First-principles data

[r2SCAN] orthorhombic Hf3SiO8 [Immm, #71]: CBM effective mass = 0.88 m0
[HSEsol] CsAuClF2 [C2/m] (remark: doubtful): CBM effective mass = 5.89 m0
[HSE06] orthorhombic Cd3HgSSe3 [Amm2, #38]: CBM effective mass = 0.09 m0
[PBEsol+D3(BJ)] MgSb2F8 [C2/m], sheet, 1 layer (remark: doubtful): CBM effective mass = 1.84 m0
[PBEsol] monoclinic BiSbO3 [P21, #4] (remark: doubtful): CBM effective mass = 0.64 m0
[HSE06+D3] AlGeTe3 [P-31m] (remark: doubtful): CBM effective mass = 0.41 m0
[EV93] rhombohedral WSeO6 [R-3, #148]: CBM effective mass = 0.87 m0
[HISS] In2TeSe [Cm], sheet, 1 layer: CBM effective mass = 0.30 m0
[PBEsol] hexagonal Na3Ba3PBi2 [P-62m, #189]: CBM effective mass = 0.14 m0
[r2SCAN+D4] Ga2SeS [P2/m]: CBM effective mass = 0.23 m0
[rev-vdW-DF2] Hf4SnS10 [C2/m], sheet, 2 layers: CBM effective mass = 0.41 m0
[MS2] monoclinic InGa3P3As [Pm, #6]: CBM effective mass = 0.11 m0